First-principles data

ωB97X-D3(BJ) predicts that the product adduct in the gas-phase ligand-exchange reaction of WO₂(C₂H₅)Cl with Zn(C₂H₅)₂ to give WO₂(C₂H₅)₂ and Zn(C₂H₅)Cl (2S+1 = 1) has a W-Cl bond length (bond that breaks during the reaction) of 2.67 Å, a W-Cl MBO (bond broken on reaction) of 0.41, a Zn-C bond length (bond that breaks during the reaction) of 4.11 Å, a Zn-C MBO (bond broken on reaction) of 0.00, a W–C distance (bond formed in the reaction) of 2.12 Å and a W–C Mayer BO (bond made in the reaction) of 1.03.
ωB97X-D3(BJ) gives gas-phase ligand exchange between WH₂Cl₄ and SiH₄ to form WH₃Cl₃ and SiH₃Cl a W–Cl interatomic distance for the bond that reacts in the first reactant of 2.29 Å, a W–Cl Mayer bond order in the first reactant (reacting bond) of 1.09, a Hirshfeld charge of W in the first reactant of 0.48 e, a second reactant's reacting Si–H bond length of 1.48 Å, a Mayer bond index for the Si-H bond that reacts in the second reactant of 0.96 and a Hirshfeld partial charge on the Si atom of the second reactant of 0.29 e.
ωB97X-D3(BJ) predicts that gas-phase ligand exchange between WBr₅ and Al(CH₃)₂Cl to form WBr₄Cl and Al(CH₃)₂Br has a length of the newly formed W–Cl bond in the first product of 2.21 Å, a W–Cl Mayer bond order in the first product (new bond) of 1.25, a net atomic charge of W in the first product by Hirshfeld partitioning of 0.41 e, an Al-Br bond length in the second product (bond formed by the reaction) of 2.27 Å, a Mayer bond order (MBO) of the newly formed Al–Br bond in the second product of 1.12 and a Hirshfeld charge on Al in the second product of 0.55 e.
ωB97X-D3(BJ) gives the transition state of the gas-phase ligand exchange WCl5 + GeH4 → WHCl4 + GeH3Cl (doublet path) a breaking W–Cl bond length of 2.48 Å, a breaking-bond W-Cl MBO of 0.61, a breaking Ge–H bond length of 1.86 Å, a breaking-bond Ge-H MBO of 0.30, a forming W–H bond length of 1.76 Å and a Mayer bond order (MBO) of the W–H bond being formed of 0.59.
ωB97X-D3(BJ) predicts that the transition state of the gas-phase protolysis WCl5 + PH3 → W(PH2)Cl4 + HCl (doublet path) has a breaking W–Cl bond length of 2.64 Å, a breaking-bond W-Cl MBO of 0.48, a breaking H–P bond length of 1.79 Å, a breaking-bond H-P MBO of 0.37, a forming W–P bond length of 2.52 Å and a Mayer bond order (MBO) of the W–P bond being formed of 0.87.